Computed values

According to vdW-DF3-opt1, In2B2NAs3 (space group #38) (remark: doubtful) has an average DOS within approximately ±0.2 eV of the Fermi level of 0.400 states/eV per atom.
At the optB86b-vdW level, Pd2Ga (space group C2/m) shows an average DOS within approximately ±0.2 eV of the Fermi level of 0.293 states/eV per atom.